Calculated properties

Calculations on In5GaSe6 (Cm) with rev-vdW-DF2 yield an enthalpy of formation of -0.49 eV/atom.
With MACE-MPA-0 (machine-learned potential), we obtain for Au2Pt7 (P-31m) an enthalpy of formation of 0.04 eV/atom.
With DFT-HSE06, we obtain for LaAu4Pb3 (P4/mmm) an enthalpy of formation of -0.24 eV/atom.
With DFT-r2SCAN, we obtain for RuPtNi4Si6 (Pmm2) an enthalpy of formation of -0.46 eV/atom.
With DFT (LDA), we obtain for CsZn4P2As (P4/mmm) an enthalpy of formation of -0.27 eV/atom.
Calculations on TlGaSeTe (P-6m2) with DFT (LDA) yield an enthalpy of formation of -0.21 eV/atom.
Calculations on Ta4Co5 (I4/mmm) with PET-OMat-S (machine-learned potential) yield an enthalpy of formation of -0.18 eV/atom.
With MACE-MPA-0 (machine-learned potential), we obtain for V2MoCrN4 (P-6m2) an enthalpy of formation of -0.70 eV/atom.
With DFT-PBEsol, we obtain for GdMnRuSi2 (I-4m2) an enthalpy of formation of -0.79 eV/atom.
Calculations on HfZrMoN2 (Cm) with SOGGA yield an enthalpy of formation of -1.43 eV/atom.
With DFT-r2SCAN, we obtain for ScPt3Ge (P4mm) an enthalpy of formation of -0.89 eV/atom.
Calculations on K6Na6BiAs3 (Cm) with DFT-PBEsol yield an enthalpy of formation of -0.36 eV/atom.